First-principles data

We ran PET-OMat-S (machine-learned potential) on 9R-BaRuO3 (R-3m) (+3.6% shear strain between [1-100] and [11-20]) and found that its E_strain is 2.617 meV atom⁻¹ and its σ_shear is 1.671 GPa.

When ordered Si0.5Ge0.25Sn0.25 (Fmm2) (+1.5% uniaxial strain along [001], other dimensions held) is calculated with DFT-HSE06 (remark: doubtful: the k-mesh, or the interpolation on it, may be too coarse), the E_strain is 2.364 meV atom⁻¹ and the uniaxial stress (+ tensile, − compressive) is 2.097 GPa.

We ran DFT-r2SCAN on MgCdPbZnSe4 (I-4) (+2% uniaxial strain along [110]) and found that its E_strain is 0.363 meV atom⁻¹ and its uniaxial stress (+ tensile, − compressive) is 0.197 GPa.

We ran PET-OMAD-S (machine-learned potential) on Hf2Ti2O (P4/mmm) (+2% uniaxial strain along [110]) and found that its E_strain is 3.468 meV atom⁻¹ and its uniaxial stress (+ tensile, − compressive) is 3.453 GPa.

When NaYAs2O7 (C2) (+2% uniaxial strain along [100]) is calculated with DFT-r2SCAN, the E_strain is 1.565 meV atom⁻¹ and the uniaxial stress (+ tensile, − compressive) is 1.735 GPa.

We ran WC on ZrPtSn (F-43m) (+3% uniaxial strain along [001], other dimensions held) and found that its E_strain is 11.79 meV atom⁻¹ and its uniaxial stress (+ tensile, − compressive) is 6.112 GPa.

When rock-salt CaSe (Fm-3m) (+0.5% uniaxial strain along [111]) is calculated with optB88-vdW, the E_strain is 0.156 meV atom⁻¹ and the uniaxial stress (+ tensile, − compressive) is 0.376 GPa.

When ordered Cd0.375Hg0.25Zn0.375S (P3m1) (-1% biaxial strain in the (0001) plane) is calculated with Stillinger-Weber (force field), the E_strain is 2.086 meV atom⁻¹ and the average in-plane stress (tensile positive) is -1.480 GPa.

When orthorhombic perovskite BaTiO3 (+4.5% shear strain between [010] and [001]) is calculated with DFT-PBEsol, the E_strain is 2.036 meV atom⁻¹ and the σ_shear is 1.345 GPa.

When BaAu2O4 (I41/a) (-1.2% uniaxial strain along [001]) is calculated with DFT-PBEsol, the E_strain is 1.058 meV atom⁻¹ and the uniaxial stress (+ tensile, − compressive) is -1.844 GPa.

When K2CdSiTe4 (I-42m) (+1.2% shear strain between [110] and [001]) is calculated with WC, the E_strain is 0.116 meV atom⁻¹ and the σ_shear is 0.096 GPa.

We ran CHGNet 0.3.0 (machine-learned potential) on CaZrGeO5 (C2/c) (+1.6% biaxial strain in the (001) plane) and found that its E_strain is 3.302 meV atom⁻¹ and its average in-plane stress (tensile positive) is 2.336 GPa.